DFT results

The reaction O-H* + Ru(EtCp)2 → O-Ru(EtCp)* + EtCpH (Ru(EtCp)2 = bis(ethylcyclopentadienyl)ruthenium) at a full inhibitor layer of butanethiol (bound by BuSH + OH* → C4H9S* + H2O; 3.1 per nm²), less one molecule per cell, on a-Ta₂O₅ (4.7 OH/nm²) (surface cell area 1.27 nm², p = 10 Pa) was studied in transition-state theory on HSE06-D3(BJ)//r2SCAN+rVV10 (remark: not checked against measurements; one patch of a glass that a learned potential made; the slab has a lower form; with estimated vibrations), where its Arrhenius activation energy of desorption of the gaseous product (250 °C) equals 0.99 eV and its log10 of the rate constant of desorption of the gaseous product in s⁻¹ (250 °C) equals 10.1.

The reaction O-H* + Ru(EtCp)2 → O-Ru(EtCp)* + EtCpH (Ru(EtCp)2 = bis(ethylcyclopentadienyl)ruthenium) at a full inhibitor layer of benzoic acid (bound by PhCOOH + OH* → C7H5O2* + H2O; 0.7 per nm²) on amorphous SiO₂ with a methylated surface, used as a model of SiOCH, having 2.8 Si-CH₃ and 1.4 OH per square nanometer (surface cell area 1.45 nm², p = 10 Pa) was studied in transition-state theory on rev-vdW-DF2//r2SCAN+rVV10 (remark: not checked against measurements; one patch of a glass that a learned potential made; the separated products may be too high; the slab may have a lower form; with estimated vibrations), where its Arrhenius activation energy of desorption of the gaseous product (250 °C) equals 1.28 eV and its log10 of the rate constant of desorption of the gaseous product in s⁻¹ (250 °C) equals 6.9.

The reaction [C6H4N3]* + HfCl4 → Cl* + [C6H4N3]HfCl3 at a full inhibitor layer of benzotriazole (bound by benzotriazole + NH2* → C6H4N3* + NH3; 3.4 per nm²), less one molecule per cell, on a-Si₃N₄ with an areal density of 4.3 per nm² for NH₂ and 4.3 per nm² for NH (surface cell area 1.16 nm², p = 10 Pa) was studied in transition-state theory on ωB97M-V//r2SCAN+rVV10 (remark: not checked against measurements; its edge-sharing tetrahedra may be unusually reactive; one patch of a glass that a learned potential made; the slab has a lower form; with estimated vibrations), where its Arrhenius activation energy of desorption of the gaseous product (250 °C) equals 1.36 eV and its log10 of the rate constant of desorption of the gaseous product in s⁻¹ (250 °C) equals 7.3.

The reaction O-H* + HfI4 → O-HfI3* + HI at a full inhibitor layer of trimethoxy(propyl)silane (bound by Si(nPr)(OMe)3 + H* → SiC5H13O2* + CH4O; 2.5 per nm²) on amorphous HfO2 with 6.7 OH per nm² (1.19 nm² cell, gas at 10 Pa) was studied in transition-state theory on ωB97M-V//r2SCAN+rVV10 (remark: not checked against measurements; one patch of a glass that a learned potential made; the separated products may be too high; with estimated vibrations), where its Arrhenius activation energy of desorption of the gaseous product (250 °C) equals 0.34 eV and its log10 of the rate constant of desorption of the gaseous product in s⁻¹ (250 °C) equals 12.2.

The reaction N-H* + MoF6 → N-MoF5* + HF on AlN(0001) with 75% of the surface Al atoms bearing NH₂ and 25% bearing NH₃ (surface cell area 1.00 nm², p = 10 Pa) was studied in transition-state theory on optB88-vdW//r2SCAN+rVV10 (remark: not checked against measurements; other bonds change too; the polar slab has an unscreened field), where its Arrhenius activation energy of desorption of the gaseous product (250 °C) equals 0.52 eV and its log10 of the rate constant of desorption of the gaseous product in s⁻¹ (250 °C) equals 10.0.

The reaction O-H* + GaMe3 → O-GaMe2* + CH4 (GaMe3 = trimethylgallium) at a full inhibitor layer of aniline (bound by aniline + OH* → C6H6N* + H2O; 4.5 per nm²), less one molecule per cell, on a-Al₂O₃ (7.2 OH/nm²) (surface cell area 1.11 nm², p = 10 Pa) was studied in transition-state theory on HSE06-D3(BJ)//r2SCAN+rVV10 (remark: not checked against measurements; one patch of a glass that a learned potential made; the slab has a lower form; with estimated vibrations), where its Arrhenius activation energy of desorption of the gaseous product (250 °C) equals 0.09 eV and its log10 of the rate constant of desorption of the gaseous product in s⁻¹ (250 °C) equals 11.7.

Within transition-state theory on r2SCAN+rVV10, the reaction OH* + BuPO3H2 → O2P(OH)Bu* + H2O (BuPO3H2 = butylphosphonic acid) on hydroxylated monoclinic ZrO2(-111), with 4.5 bridging OH per nm² (1.33 nm² cell, gas at 10 Pa) (remark: not checked against measurements; an upper limit; with estimated vibrations) is found to have a Arrhenius activation energy of desorption of the gaseous product (250 °C) of 1.39 eV, a log10 of the prefactor of desorption of the gaseous product in s⁻¹ (250 °C) of 16.4 and a log10 of the rate constant of desorption of the gaseous product in s⁻¹ (250 °C) of 2.9.

Within transition-state theory on HSE06-D3(BJ)//r2SCAN+rVV10, the reaction Si-H* + MoO2Cl2 → Si-Cl* + MoHO2Cl at a full inhibitor layer of butylphosphonic acid (bound by BuPO3H2 + H* → PC4H10O3* + H2; 5.1 per nm²), less one molecule per cell, on dimerized Si(100)-(2×1) surface saturated with one H atom per dimer atom (surface cell area 1.18 nm², p = 10 Pa) (remark: not checked against measurements; with estimated vibrations) is found to have a Arrhenius activation energy of desorption of the gaseous product (400 °C) of 1.25 eV and a log10 of the rate constant of desorption of the gaseous product in s⁻¹ (400 °C) of 7.4.